[LDA] vanadium silicide VSi2 (Fddd), (0 0 1) surface plane, 12.5 Å slab: surface energy = 2.38 J/m2
[SevenNet-l3i5 (machine-learned potential)] (11-20)-oriented rosiaite-type PbSb2O6 surface, 5.4 Å slab: surface energy = 0.78 J/m2
[GGA-PBEsol] (11-20)-oriented O3-NaScO2 surface, 6.3 Å slab: surface energy = 1.47 J/m2
[r2SCAN+D4] (1 1 0)-oriented beta-cristobalite SiO2 surface (I-42d), 5.3 Å slab (remark: doubtful: it includes the strain energy of another functional's geometry): surface energy = 1.47 J/m2; vs expt.: SiO2 (amorphous): mean surface energy 0.259 J/m² (296 K, surface in air, HF solution calorimetry)